Computed values

TiAl5 [C2/m] was studied in GGA-PBE, where its mean distance from the Ti site to its 12 nearest neighbours equals 2.843 Å.